{"compound": "C30H30Gd2N2O16", "space_group": "P-1", "method": "r2SCAN+rVV10 shifted to the HSE06 gap", "refractive index at 589 nm (at 44° from c)": 1.73, "refractive index at 589 nm (nearly perpendicular to the bc plane)": 1.76, "refractive index at 589 nm (at 16° from b)": 1.79}
{"compound": "C₈H₂₄Cl₄N₂Pd", "space_group": "P4₂/mnm, #136", "method": "r2SCAN+rVV10 shifted to the HSE06 gap", "refractive index at 589 nm (across c)": 1.63, "refractive index at 589 nm (along c)": 1.69}
{"compound": "BaTb2O4", "space_group": "Pnma", "method": "r2SCAN shifted to the HSE06 gap", "refractive index at 589 nm (along a)": 1.98, "refractive index at 589 nm (along b)": 2.01, "refractive index at 589 nm (along c)": 1.99}
{"compound": "Li₂Cr₂O₇·2H₂O", "space_group": "Cc, #9", "method": "r2SCAN shifted to the HSE06 gap", "refractive index at 589 nm (at 47° from c)": 1.84, "refractive index at 589 nm (along b)": 1.89, "refractive index at 589 nm (at 37° from a)": 1.94}
{"compound": "Cs₂NaRhH₆", "space_group": "P-3m1, #164", "method": "r2SCAN shifted to the HSE06 gap", "refractive index at 589 nm (across c)": 1.78, "refractive index at 589 nm (along c)": 1.77}
{"compound": "LaPrBr₅", "space_group": "P2₁/m, #11", "method": "r2SCAN+rVV10 shifted to the HSE06 gap", "refractive index at 589 nm (at 42° from a)": 2.06, "refractive index at 589 nm (at 40° from c)": 2.40, "refractive index at 589 nm (along b)": 2.43}
{"compound": "Tl₂ThU₃O₁₂", "space_group": "R-3m, #166", "method": "r2SCAN shifted to the HSE06 gap + spin-orbit coupling", "refractive index at 589 nm (across c)": 2.04, "refractive index at 589 nm (along c)": 2.03}
{"compound": "Sr7CaIr2O12", "space_group": "R32", "method": "r2SCAN shifted to the HSE06 gap", "refractive index at 589 nm (across c)": 1.25, "refractive index at 589 nm (along c)": 1.69}